Calculated properties

At the r2SCAN+rVV10 with HSE06 band edges level, the YScO3(001)/Ge(110) interface shows a valence band offset of YScO3 with respect to Ge of -3.37 eV and a conduction band offset of YScO3 with respect to Ge of 2.27 eV.
At the r2SCAN+rVV10 with HSE06 band edges level, the AlSb(110)/CaCd2Sb2(10-11) interface shows a valence band offset of AlSb with respect to CaCd2Sb2 of -0.382 eV and a conduction band offset of AlSb with respect to CaCd2Sb2 of 0.593 eV.